DFT results

* NbCuIn2 (space group No. 123): HSE06 lowest optical phonon frequency at Γ (imaginary shown as negative) 108.2 cm⁻¹
* Al3GaS6 (space group No. 1): r²SCAN cell volume per atom 21.9 Å3/atom
* VAu2 (space group No. 139): TPSS (remark: not the ground state) theoretical E_gap 0.00 eV
* ScGaAl2N4 (space group No. 8): PBEsol directionally averaged long-wavelength refractive index 2.362